{"formula": "substitutional Cu on the Ru sublattice at the Σ9 (221)/[1-10] STGB in CsCl-type RuAl", "case": "substitutional at the most compressed Ru site, one solute per 0.80 nm²", "xc": "r2SCAN", "remark": "not checked against measurements", "segregation energy relative to a substitutional site in bulk RuAl (negative = favorable segregation) [eV]": 0.09}